First-principles data

DFT (r2SCAN) gives the Ca2Mg3Ir (10-10) surface (#194) (10.2 Å film) a mean distance to the nearest neighbour of 2.935 Å, a distance between the film's outermost nuclei of 8.387 Å and a shortest distance between two atoms of 2.765 Å. DFT (PBEsol) gives a film with its surfaces parallel to the (110) planes of HfFeRhAl (about 9 Å thick, with Ga for the outermost Al) a mean distance to the nearest neighbour of 2.570 Å, a height between the outermost atoms of 6.646 Å and a distance from a replaced site to the nearest atom of the rest of the film of 2.569 Å. DFT (r2SCAN) gives a (11-20) slab of indium(I) selenide (In2Se) (#164) (8.1 Å film) a mean distance to the nearest neighbour of 2.828 Å, a distance between the film's outermost nuclei of 6.286 Å and a shortest distance between two atoms of 2.793 Å. DFT (PBEsol) predicts that the (10-10) surface of MnFeSi (P-62m) (16.4 Å film) has a mean distance to the nearest neighbour of 2.333 Å, a distance between the film's outermost nuclei of 15.03 Å and a shortest distance between two atoms of 2.245 Å. DFT (r2SCAN) predicts that the (10-10) surface of Zr2Ni4InGa (P-3m1) (10.8 Å film) has a mean distance to the nearest neighbour of 2.464 Å, a distance between the film's outermost nuclei of 9.517 Å and a shortest distance between two atoms of 2.309 Å. DFT (PBEsol) gives a film with its surfaces parallel to the (001) planes of PdNi (about 9 Å thick ({311} on the underlying cubic axes), with Pt for the outermost Pd) a mean distance to the nearest neighbour of 2.500 Å, a height between the outermost atoms of 7.050 Å and a distance from a replaced site to the nearest atom of the rest of the film of 2.490 Å. DFT (r2SCAN) gives the (100) surface of Mo5Ag (P2/m) (5.3 Å film) a mean distance to the nearest neighbour of 2.465 Å, a distance between the film's outermost nuclei of 3.773 Å and a shortest distance between two atoms of 2.364 Å. DFT (r2SCAN) predicts that the (010) surface of Y2IrSi2 (C2/m) (6.3 Å film) has a mean distance to the nearest neighbour of 2.606 Å, a distance between the film's outermost nuclei of 4.317 Å and a shortest distance between two atoms of 2.281 Å.